Compound, Case, Theory, Remark, Result
CHCHCHCHCH* formation from adsorbed cyclopentadienyl on Ir(111), -, RPBE//rev-vdW-DF2, -, activation energy (Ea) relative to the adsorbed reactant state 1.21 eV
gas-phase ligand exchange between IrF6 and AlI3 to form IrF5I and AlFI2, -, PW6B95-D3(BJ)//ωB97X-D3(BJ), not checked against measurements; strong spin-orbit coupling is left out, molar reaction enthalpy ΔrH at T = 298 K -111.4 kJ mol⁻¹
gas-phase reaction SiMe3(NEtMe) → SiMe2(NEtMe) + Me, -, CCSD(T)//PBE0-D3(BJ), -, DH_298 (bond dissociation enthalpy) 375.8 kJ mol⁻¹
exit-channel complex of the protolysis RuF5(g) + N2H4(g) → Ru(NH2NH)F4(g) + HF(g), quartet PES, ωB97X-D3(BJ), spin-contaminated, r(H–F) for the bond made in the reaction 0.96 angstrom; Mayer bond order for the hydrogen–fluorine bond established in the course of the reaction 0.87